First-principles data

formula & case & theory & remark & result \\
\hline
gas-phase DEA reaction GaHF + e⁻ → GaH⁻ + F & - & PBE0-D3(BJ)//ωB97X-D3(BJ) & not checked against measurements & thermochemical reaction threshold ΔE(0 K) 3.80 eV \\
HN(CH$_{3}$)$_{2}$ adsorbed on the Si-terminated HfSi(210) surface (b < c < a) & - & rev-vdW-DF2 & - & change in zero-point vibrational energy (ZPVE) upon adsorption 0.07 eV; net atoms-in-molecules (AIM) charge of the adsorbate -0.01 e; adsorbate-induced work function change, one adsorbate per 1.07 nm² -0.82 eV; highest harmonic wavenumber of the adsorbate 3307 cm⁻¹ \\
sapphire (alumina) & (C$_{\mathrm{O}}$–N$_{\mathrm{O}}$) defect complex, charge +1, spin 1, about C1 symmetry, nucleus: Al with 5 O at 1.86 to 1.98 Å and 1 N at 1.96 Å, 2.76 Å from the atom with the most spin & r2SCAN on HSE06 geometries & the ground state is unsure & quadrupole coupling constant C$_{Q}$(²⁷Al) 3.19 MHz; spin density integrated over the atom's Voronoi cell 0.027 electrons \\
gaseous CH3CClCH3 & - & ωB97M-V//ωB97X-D3(BJ) & not checked against measurements & adiabatic ionization energy 7.11 eV \\
gas-phase OH⁺ formation via e⁻ + H$_{3}$PO$_{3}$ → HOPHO + OH⁺ + 2e⁻ & parent molecule: phosphonic acid & B2GP-PLYP-D3(BJ)//ωB97X-D3(BJ) & not checked against measurements & thermochemical reaction threshold ΔE(0 K) 17.93 eV \\
diamond cubic silicon & (Ge$_{\mathrm{Si}}$–V$_{\mathrm{Si}}$) defect complex, spin-3/2 defect with charge -1 in a roughly C_3v configuration & DFT-HSE06 & the ground state is unsure & net spin magnetization summed over all Ge sites 0.30 electrons; net spin magnetization summed over all Si sites 2.70 electrons \\
amorphous ternary oxide containing indium and zinc in a mole ratio of 1 to 1 & O atom (bonded to 1 In and 3 Zn at 1.95 to 2.42 Å), melt-quench model no. 4, without defects & LAK on r2SCAN geometries & such values missed their lab check; a learned potential made the glass; the sign means little, as η is near 1 & ¹⁷O quadrupolar coupling constant C_Q 3.67 MHz \\
antipolar Pbca HfO$_{2}$ co-doped with 3.12% Al and 3.12% Sc on the cation sublattice and charge-compensated by 1.56% vacancies on the O sublattice & no applied stress, one SQS realization with cell contents Hf$_{30}$AlScO$_{63}$ & HSE06 on r2SCAN+rVV10 geometries & not checked against measurements & shift of the highest occupied level from its position in the polar Pca2_1 phase, using anion alignment -0.05 eV; lowest unoccupied level relative to that of the polar Pca21 phase, aligned at the anions 0.05 eV \\